Simulation summary

According to PET-OMat-S+D3(BJ) (machine-learned potential), the (11-20) surface of MgZn3O4 in P3m1 (6.5 Å film) has a surface energy σ of 1.32 J/m2.
At the DFT-PBE level, SiO₂(010) surface in Pna2₁ (10.7 Å slab) shows a surface energy σ of 1.87 J/m2. Experiment gives SiO2 (amorphous) a mean surface energy of 0.26 J/m² (296 K, total surface energy, anhydrous, heat of solution).
According to SevenNet-0 (machine-learned potential), Co₂PdNi(110) surface in Pmmm (4.2 Å slab) has a surface energy σ of 1.54 J/m2.
According to DFT-PBE, CoNiGeSi(001) surface in P2₁/m (5.9 Å slab) (remark: doubtful: it includes the strain energy of another functional's geometry) has a surface energy σ of 1.62 J/m2.
According to DFT (r2SCAN), PtPdSi(100) surface in I4̄m2 (8.1 Å slab) (remark: doubtful: it includes the strain energy of another functional's geometry) has a surface energy σ of 1.39 J/m2.
According to r2SCAN+D3(BJ), the (010) surface of monoclinic CuF2 in P21/c (9.3 Å film) (remark: doubtful: it includes the strain energy of another functional's geometry) has a surface energy σ of 0.77 J/m2.
According to DFT (LDA), Cu₂O(111) surface in Pn3̄m (9.8 Å slab) (remark: doubtful: it includes the strain energy of another functional's geometry) has a surface energy σ of 1.08 J/m2.
According to PET-MAD-S 1.6+D3(BJ) (machine-learned potential), ordered In₀.₅Ga₀.₅P₀.₅As₀.₅(112̄0) surface in P3m1 (4.1 Å slab) has a surface energy σ of 0.58 J/m2.
At the optB86b-vdW level, the (10-10) surface of ZrTi in P-3m1 (10.5 Å film) (remark: doubtful: it includes the strain energy of another functional's geometry) shows a surface energy σ of 1.93 J/m2.
At the DFT-PBE level, AgAl(101̄1) surface in R3̄m (7.7 Å slab) shows a surface energy σ of 0.79 J/m2.
At the PW91 level, Pb₃SSeTe(112̄0) surface in P3m1 (10.9 Å slab) (remark: doubtful: it includes the strain energy of another functional's geometry) shows a surface energy σ of 0.36 J/m2.
At the PW91 level, tetragonal gamma-LiAlO₂(001) surface (4.7 Å slab) (remark: doubtful: it includes the strain energy of another functional's geometry) shows a surface energy σ of 1.80 J/m2.